DFT results

RuPt3 [Pmmm] / DFT-PBEsol / E_form: 0.01 eV/atom
GaB2P3 [P3m1] / DFT (r2SCAN) / lowest zone-centre optic mode frequency (negative when imaginary): 114.0 cm-1 / direction-averaged lattice contribution to the thermal conductivity at 300 K: 73.12 W m-1 K-1 / κ_L (⊥ c, 300 K): 84.19 W m-1 K-1 / κ_L along the c axis at 300 K: 50.98 W m-1 K-1 / isotropic average of the lattice thermal conductivity tensor at 300 K in the absence of isotopic disorder: 78.58 W m-1 K-1
GaAl2BN4 [P3m1] / PET-OMAD-S (machine-learned potential) / K_0: 214 GPa
Sc4ZrRh [P4/mmm] / PBEsol+DMFT / maximum PM-phase persistent d-shell moment: 0.078 μB / largest instantaneous d-shell magnetic moment: 1.186 μB / m*/m_band: 1.015
chalcopyrite ZnSiN2 / SOGGA / K_0: 214 GPa
CaMg5P4 [P-3m1] / DFT-PBEsol / calculated direct band gap: 1.940 eV
Ag2GeTe2S [Cmc2_1], at a pressure of 2 GPa / DFT-PBEsol (remark: without LO-TO splitting) / ω_max(Γ): 323 cm-1
Ti2GaN [R-3m], at a pressure of 5 GPa / hybrid DFT (HSE06) / calculated energy band gap: 0.00 eV
MgAg2SnSSe3 [Cm] / DFT-PBEsol / lowest zone-centre optic mode frequency (negative when imaginary): 31.91 cm-1
BaCaSbBr [R-3m] / DFT (r2SCAN) / E_form: -1.80 eV/atom
MgZnY4Sc2N2 [I4/mmm] / optB86b-vdW / E_form: -0.90 eV/atom
Sb4GaP4As [Imm2] / r2SCAN+SOC (remark: doubtful: it includes the strain energy of another functional's geometry) / E_form: 0.26 eV/atom
Rb2CsKAg4S4 [C2/m], +2% biaxial (100) strain at constant perpendicular cell length / DFT (LDA) / calculated energy band gap: 0.30 eV
Ti2GeN [P6_3/mmc] / WC / electronic density of states near the Fermi level (within about 0.2 eV): 0.538 states/eV per atom
YSc2InN [P4/mmm] / hybrid DFT (HSE06) (remark: doubtful: it includes the strain energy of another functional's geometry) / E_form: -1.17 eV/atom
KZnSO4F [C2/c] / SevenNet-l3i5 (machine-learned potential) (remark: without LO-TO splitting) / ω_max(Γ): 1078 cm-1
Mo3PtSe8 [R-3] / DFT-PBEsol / K_0: 127 GPa
CsInS2 [R-3m] / DFT (r2SCAN) / V/N: 27.0 Å³/atom
NaBiZr2O6 [R3] / MGGAC / electron effective mass: 0.66 m_e
Bi2Te2O7 [C2/m] / hybrid DFT (HSE06) / calculated energy band gap: 3.65 eV
Zr2TiAg [P42/mmc] / r2SCAN+SOC / V/N: 19.9 Å³/atom
YScV2O8 [I-4] / r2SCAN+D3(BJ) / E_form: -3.21 eV/atom
Sn2GeSi5 [P3m1], (0001)-plane biaxial strain: +1.6% / DFT-PBEsol (remark: doubtful: the average over energy may be far from the value at the Fermi level itself, and can even change the other way) / electronic density of states near the Fermi level (within about 0.2 eV): 0.102 states/eV per atom
Pr2Sn2O5S2 [I4/mmm] / DFT (r2SCAN) / largest local magnetic moment (spin contribution): 1.851 μB
Al3Zn2Sn [P4/mmm] / DFT (r2SCAN) / D_calc: 5.229 g cm⁻³ / ⟨d_NN⟩: 2.787 Å / Al-site bond distance averaged over the first neighbor shell: 2.753 Å
Ca6ZrSe8 [Fm-3m], at a pressure of 4 GPa / r2SCAN+D3(BJ)-ATM / V/N: 24.9 Å³/atom
In4BSb5 [R3m] / DFT (r2SCAN) / electronic density of states near the Fermi level (within about 0.2 eV): 0.072 states/eV per atom / Hill shear modulus: 21.31 GPa / Hill Young's modulus E_H: 55.63 GPa / elastic constant C11: 71.78 GPa / elastic constant C12: 36.35 GPa / elastic constant C13: 28.23 GPa
KBaSF [P4/nmm] / HLE16 / electron effective mass: 1.13 m_e
MgTe [Fm-3m], +1.5% biaxial strain in the (001) plane, other dimensions held / DFT-PBEsol / calculated energy band gap: 0.35 eV; vs experiment: unstrained MgTe (phase not stated): band gap 3.6 eV
BaSb2Te4 [R-3m] / DD-RSH-CAM / calculated energy band gap: 0.65 eV
YRuZnSi2 [I-4m2] / DFT (r2SCAN) / e-ph resistivity at 300 K (I ∥ ab): 59.95 uOhm cm / phonon resistivity ρ_ph parallel to c at T = 300 K: 46.28 uOhm cm / λ_e-ph: 0.721 / mean free path l_e of conduction electrons at 300 K: 2.905 nm
Sr2F2ClBr [P4mm] / PET-MAD-S 1.6 (machine-learned potential) / V/N: 21.1 Å³/atom